Calculated properties

The band of the Si-O stretch of O bonded to Hf and Si (mixed with the Hf-O stretch of O bonded to Hf and Si; motion of the slab's own bonds; one mode per cell) at the reacting site before the step O-H* + O-HfBr3* → (O)2HfBr2* + HBr (earlier: HfBr4 binds at O-H and loses Br as HBr) on a-SiO$_{2}$ surface at a coverage of 4.1 OH/nm² (1.5 nm² per periodic cell) was studied in rev-vdW-DF2 (remark: one small patch, and a learned potential made the glass), where its mean length of the bonds involved in the stretch equals 1.601 Å.